Calculated properties

[optB88-vdW//rev-vdW-DF2] the reaction CH3N(CH2)CH2* → CH3N(CH)CH2* + H* on Pt(111) (remark: the same calculation in rev-vdW-DF2 missed its lab check): activation barrier from the adsorbed reactant = 0.87 eV
[DFT (PBEsol)] single Co adatom at a close-packed step on the Rh(100) surface: energy at the step's foot relative to the terrace = -0.375 eV
[harmonic transition-state theory on rev-vdW-DF2] surface reaction SiH3Cl* → SiH3* + Cl* over Si-terminated Mo3Si(110) with a preadsorbed Cl density of 8.9 per nm², slab area 1.35 × 10⁻¹⁴ cm² per cell (remark: this method missed its lab check on clean surfaces' barriers; the saddle has no imaginary mode on a rigid slab; the layer rearranges into a higher form than its reference, and a lower one may exist; DFT didn't follow the whole path): log10 of the forward rate constant in s⁻¹ (200 °C) = -18.4, log10 of the forward rate constant in s⁻¹ (300 °C) = -13.5, log10 of the forward rate constant in s⁻¹ (400 °C) = -10.0, log10 of the reaction probability per collision from the gas (300 °C, if the layer doesn't block it) = -26.5
[r²SCAN with HSE06 band edges] diamond (carbon), Zn in an interstitial position (Zn_i) (remark: a lower state may be missing; not converged with the cell's size): zero phonon line (hole capture at charge -1) = 2.81 eV, relaxation energy (hole capture at charge -1) = 0.30 eV, mean phonon energy (hole capture at charge -1) = 82 meV, lower bound on the Huang Rhys factor (hole capture at charge -1) = 3.7, classical barrier to nonradiative capture (hole capture at charge -1) = 5.22 eV, emission width at 300 K (hole capture at charge -1) = 0.39 eV
[RPBE] orthorhombic ZrSi2 (zirconium disilicide) [Cmcm], C49 structure with c < a < b, shearing of (010) planes toward [100], other stresses fully relaxed: true shear stress (at 1.4% shear strain) = 1.47 GPa, true shear stress (at 3.5% shear strain) = 3.64 GPa, true shear stress (at 7% shear strain) = 7.04 GPa, true shear stress (at 10.5% shear strain) = 9.98 GPa, true shear stress (at 14% shear strain) = 12.3 GPa, true shear stress (at 17.5% shear strain) = 13.7 GPa
[r²SCAN + harmonic transition-state theory] hexagonal V2AlC (vanadium aluminium carbide) [P6_3/mmc], diffusion of interstitial Cl, [001] direction, where diffusivity is lowest (remark: not checked against measurements; one saddle of the network is mostly a move of host atoms, with an assumed prefactor; most of the impurity would be trapped at vacancies, so a measured diffusivity would be lower): log10 of the diffusivity in m²/s (100 °C) = -69.9, log10 of the diffusivity in m²/s (400 °C) = -41.1, log10 of the diffusivity in m²/s (800 °C) = -27.8, activation energy of diffusion (Arrhenius slope at 400 °C) = 4.77 eV, log10 of the diffusion prefactor D0 in m²/s (400 °C) = -5.4
[RPBE//rev-vdW-DF2] the reaction MoBr4* → MoBr3* + Br* on Si-terminated tetragonal MoSi2(112) precovered with 6.5 CH3 per nm², 1.24 nm² cell (remark: the surface itself rearranges; the layer rearranges into a higher form than its reference, and a lower one may exist; an adsorbed state may be short-lived; the layer has a lower arrangement that the search missed; may include a further rebuilding of the surface; the reactant is unbound in this method, so this means little): activation barrier from the adsorbed reactant = 3.13 eV
[HSE06 (partly with r²SCAN force constants) + T-matrix] 4H-carborundum, H in an interstitial position (H_i), polytype 4H, total charge Q = -1 (remark: not checked against measurements; the defect's scattering is probably a little low; a charged defect's resonance can depend on the cell's size): lowest resonant phonon-scattering frequency (sharp or broad, from the scattering phase shifts) = 7.3 THz
[DFT-LDA] antipolar orthorhombic (Pbca) HfO2 with Sc on 9.38% of the cation sites and P on 9.38% of the cation sites, stress-free, one quasi-random Hf26Sc3P3O64 cell (remark: not checked against measurements): energy relative to the polar Pca21 phase = 12.5 meV per formula unit
[RPBE] phosphorus diffusion along the Σ11 (113)[1-10] symmetric tilt grain boundary in face-centered cubic iridium (remark: the same calculation in r2SCAN missed its lab check): energy of the substitutional P above the most stable state of P there = 0.00 eV, energy of the pair of substitutional P and a vacancy on Ir sites above the most stable state of P there = 0.46 eV, energy of the P interstitial or interstitialcy above the most stable state of P there = 0.49 eV
[RPBE//r²SCAN+rVV10] ScF3(100) at its fivefold site, ligand transfer F* + AlCl(CH3)2 → CH3* + AlFCl(CH3), which hands CH3 to a top Sc atom (originally bonded to 5 F; already with 2 CH3 in place of as many F), 1.62 nm² cell (remark: r2SCAN+rVV10 missed its lab check on barriers; a lower path may exist; other bonds change too): reverse barrier (from the adsorbed products) = 0.21 eV
[r²SCAN molecular dynamics] HBr/Si(100) at a coverage of 6.8 HBr per nm² (starting from the clean p(2×2) buckled-dimer surface), recoil ejection of SiBr3(SiH) from the surface, COM kick to SiBr3(SiH) along the outward normal, E_recoil = 7.341 eV, 2 Si-Si bonds to slab, group's Si at depth 3.10 Å from topmost atom, A_cell = 1.18 nm², T = 0 K, one run: rise of the SiBr3(SiH) (at 24.99 fs) = 0.530 Å, rise of the SiBr3(SiH) (at 49.19 fs) = 1.01 Å, rise of the SiBr3(SiH) (at 79.99 fs) = 1.53 Å, rise of the SiBr3(SiH) (at 115.19 fs) = 2.01 Å, rise of the SiBr3(SiH) (at 172.39 fs) = 2.51 Å, rise of the SiBr3(SiH) (at 293.39 fs) = 3.01 Å
[HSE06 ΔSCF on r²SCAN+rVV10 geometries] α-cristobalite SiO2(101) slab with single (Q3) silanols at a coverage of 4.9 nm⁻², O atom (bonded to W; one of 2 alike) of intact adsorbed WO2Cl2, surface coverage 0.61 nm⁻² (remark: not checked against measurements): core-level O 1s binding-energy shift (relative to O bonded to W in gaseous WO2Cl2) = -0.81 eV
[ωB97M-V//r²SCAN+rVV10] (110) surface of ZnF2, ligand transfer F* + SiCl3(CH3) → Cl* + SiFCl2(CH3), which hands Cl to a top Zn atom (originally bonded to 5 F), periodic surface cell, 1.65 nm² in area (remark: r2SCAN+rVV10 missed its lab check on barriers; a more strongly bound state lies off this path): overall barrier (largest rise from any state to a later one, desorption included) = 0.74 eV
[DFT (r2SCAN)] wurtzite AlN [P63mc], P on Al's site, net spin 0 μB at charge 0 and 1 μB at charge -1 (remark: one charge is never the lowest (negative U); from an extrapolated curve; such values missed their lab check): relaxation energy (charge -1, from the geometry of charge 0) = 1.64 eV, Huang Rhys factor (charge -1, from the geometry of charge 0) = 40
[DFT (r2SCAN)] theta-aluminum(III) oxide, H in an interstitial position paired with substitutional N on the O site (H_i–N_O), charge-state-specific ground-state geometry (remark: the pair may not be bound; its two charges lie on unlike sites or axes; one charge would lose its carrier to a band; not checked against measurements): transition level above valence band (+2/0) = -0.15 eV, pressure coefficient of the transition level's height above the valence band (+2/0) = -9 meV/GPa, pressure coefficient of the transition level's depth below the conduction band (+2/0) = 54 meV/GPa
[rev-vdW-DF2] Ru(0001) with no preadsorbed species, band of the antisymmetric deformation of CH3 bonded to C (4 modes per cell) at the reacting site after the step ZnEt2 → ZnEt* + Et*, computational cell 1.0 nm² in area (remark: such values missed their lab check in r2SCAN+rVV10; the product may have lower forms): harmonic wavenumber (intensity-weighted mean) = 1424 cm-1
[r²SCAN+rVV10] rearranged, fluorinated (-111) surface of monoclinic HfO2 with fluorine on it, after adsorbing 4.6 molecules of HF per square nanometer, periodic surface cell, 1.31 nm² in area (remark: a rebuilt layer, which a real surface needn't reach; from a provisional projection): mean ICOHP of the intact back bonds to Hf before the modification (surface O bonded to 1 H of the added atoms) = -5.17 eV, mean ICOHP of the intact back bonds to Hf after the modification (surface O bonded to 1 H of the added atoms) = -4.54 eV
[hybrid DFT (HSE06)] tetragonal HfSiO4 (hafnium(IV) silicate) [I4_1/amd], missing O atom paired with substitutional La on the Hf site (VO–LaHf), charge +2, spin 1/2, about C1 symmetry, nucleus: O with 1 Si at 1.64 Å and 2 Hf at 2.11 to 2.26 Å, 2.68 Å from the atom with the most spin (remark: the defect's images may have set the spin's place): net p spin on the atom (in its PAW sphere) = 0.011 electrons
[RPBE//rev-vdW-DF2] reaction Ni(CH2CHCH2)2(g) + 3 Al(CH3)3(g) → NiAl(s) + 2 Al(CH2CHCH2)(CH3)2(g) + 5 CH3(g) (remark: this method missed its lab check, putting depositions too far uphill): electronic reaction energy = 6.58 eV, reaction free energy with each gas at 1 bar (200 °C) = 4.31 eV, reaction free energy with each gas at 1 bar (300 °C) = 3.91 eV, reaction free energy with each gas at 1 bar (400 °C) = 3.52 eV
[LAK with a full core hole on r²SCAN geometries] indium gallium oxide (amorphous, 1 In per 1 Ga), O atom (neighbours Ga at 1.87 Å (which has 4 O), Ga at 1.99 Å (5 O), In at 2.06 Å (4 O); 3.91 Å from the defect) at an O vacancy (charge 0; the missing O was bonded to 3 Ga; nearest metals Ga at 1.4 Å, Ga at 1.9 Å, Ga at 2.3 Å, In at 3.4 Å and Ga at 3.7 Å), spectrum broadened by 1 eV, photon energies calibrated using the experimental ZnO peak (remark: such values missed their lab check; a learned potential made the glass): peak energy of the O K-edge absorption (5th of 5 peaks) = 544.4 eV
[HSE06-D3(BJ)//r²SCAN+rVV10] F-Ge(111) surface with each top Ge atom singly terminated, etch step (*Ge)2GeF2 + H2O(g) → (*Ge)GeF2(OH) + *GeH (H2O breaking the Ge-Ge back bond; once the site has reacted with 1 F2), simulation box with 1.25 nm² in-plane area (remark: an adsorbed atom starts beneath the surface; its k-points omit Γ, so the gap may be too wide): calculated gap of the thin slab with its surface states (before the step) = 1.84 eV, highest occupied level of the slab (before the step, relative to vacuum) = -7.89 eV, lowest unoccupied level of the slab (before the step, relative to vacuum) = -6.05 eV, calculated gap of the thin slab with its surface states (at the transition state) = 1.80 eV, calculated gap of the thin slab with its surface states (with the products adsorbed) = 1.84 eV
[HSE06 on r²SCAN geometries] amorphous Ga-Zn oxide (Ga:Zn = 1:5), Zn atom (bonded to 4 O; to 5 O without the defect; 2.70 Å from the defect) at an O vacancy holding two H (charge 0; as two H on metals; the missing O was bonded to 1 Ga and 3 Zn; nearest metals Ga at 1.8 Å, Zn at 2.0 Å, Zn at 2.7 Å, Zn at 2.8 Å and Zn at 3.1 Å) (remark: such values missed their lab check; a learned potential made the glass): quadrupole coupling C_Q of ⁶⁷Zn = 28.8 MHz
[ωB97X-D3(BJ)] gas-phase ligand exchange Ta((CH3)3CN)(N(CH3)2)3 + SiH2I2 → Ta((CH3)3CN)(N(CH3)2)2I + SiH2IN(CH3)2: reaction entropy at 298 K and 1 bar = 8.2 J/(mol K), zero-point contribution to the reaction enthalpy = 5.1 kJ/mol
[TASK] an O vacancy near the interface of Hf0.5Zr0.5O2/SiO2 on Si(001), 2.1 Å into the amorphous SiO2 from interface 2, the first interface of SiO2 with Hf0.5Zr0.5O2, at a site bonded to 2 Si (remark: one site in one model; one charge is only metastable; includes a wider rearrangement of the stack; not converged with the cell's size; the same calculation in HSE06 missed its lab check): transition level above valence band of Si (+2/+1) = -0.03 eV, transition level above valence band of Si (+1/0) = -0.54 eV
[DFT (r2SCAN)] hexagonal Os (osmium) [P6_3/mmc], freestanding 0.65 nm (0001) film, slab of 3 atomic layers, ordered N adlayer (7.7 atoms/nm²) on the top surface, 300 K, transport along [11-20], projected onto atomic spheres: share of the ballistic conductance (on the adsorbed N) = 3.8 %, share of the ballistic conductance (layer 1 from the top) = 28.2 %, share of the ballistic conductance (layer 2 from the top) = 24.8 %, share of the ballistic conductance (layer 3 from the top) = 43.3 %
[binary-encounter-Bethe (BEB) theory on G0W0 levels//ωB97X-D3(BJ)] gaseous SiHI, name: iodosilylene (remark: not checked against measurements): total electron-impact ionization cross section at 10 eV = 0.239 Å², total electron-impact ionization cross section at 12 eV = 1.34 Å², total electron-impact ionization cross section at 15 eV = 3.39 Å², total electron-impact ionization cross section at 20 eV = 5.99 Å², total electron-impact ionization cross section at 30 eV = 8.84 Å², total electron-impact ionization cross section at 50 eV = 10.1 Å²
[rev-vdW-DF2] cyclo[CH(SiI3)CHCHCHCH] adsorbed on Si/Ti-terminated C54-TiSi2(131) (axes a < b < c) (remark: this method missed its lab check; some starts fell apart, so it may be short-lived): adsorption energy (negative if bound) = -2.39 eV, formation energy (against HI(g), SiH4(g), CH4(g) and H2(g)) = 1.42 eV
[DFT (r2SCAN)] amorphous InGaZnO4 (cooled at 3 K/ps), O atom (bonded to 1 In and 2 Ga; 3.18 Å from the defect) at an O vacancy (charge 0; the missing O was bonded to 2 In and 1 Ga; nearest metals In at 1.4 Å, In at 2.3 Å, Ga at 2.4 Å, In at 3.1 Å and Zn at 3.2 Å) (remark: not checked against measurements; a learned potential made the glass; with the core hole its sign may differ): initial-state O 1s binding-energy shift (relative to its element's mean in the defect-free film) = 0.03 eV, initial-state O 1s binding-energy shift (relative to the same atom without the defect) = -0.25 eV
[DFT (r2SCAN)] a-InGaZnO (In:Ga:Zn = 4:1:1), In atom (bonded to 5 O; 3.92 Å from the defect) at an O vacancy holding two H (charge +2; as one H on metal and a hydroxyl; the missing O was bonded to 3 In and 1 Zn; nearest metals In at 2.1 Å, In at 2.3 Å, Zn at 2.3 Å, In at 2.6 Å and Ga at 3.3 Å) (remark: such values missed their lab check, which had only other elements; a learned potential made the glass): quadrupole coupling C_Q of ¹¹⁵In = -106 MHz, field-gradient asymmetry η = 0.55
[DFT (r2SCAN)] cubic RhAl (rhodium aluminide) [Pm-3m], Ga diffusion via vacancies, substitutional on the Rh site, paired with V_Rh (remark: this method missed its lab check; an upper bound): activation energy of diffusion at a fixed vacancy concentration = 3.30 eV
[r²SCAN+rVV10] β-ZrF4(-111), ligand transfer F* + AlCl(CH3)2 → Cl* + AlF(CH3)2, which hands Cl to a top Zr atom (originally bonded to 6 F), 1.80 nm² cell: length of the new Cl-Zr bond in the product = 2.33 Å